Calculated properties

- Ge4H8N2S2 [C2/c]: rVV10 compression modulus 13 GPa
- Al₃Co₄Ag [P3m1]: DFT (PBEsol) magnetization M 0.66 μB per atom
- TaMn₂Ga [P4/mmm]: SCAN near-Fermi-level density of states (DOS, window half-width ≈ 0.2 eV) 0.495 states/eV per atom, average Fermi velocity 2.996 10⁵ m/s, spin polarization near the Fermi level -43.86 %, maximum spin magnetic moment on a single atom 1.752 μB
- Au6GaBi [Pmm2]: AM05 near-Fermi-level density of states (DOS, window half-width ≈ 0.2 eV) 0.303 states/eV per atom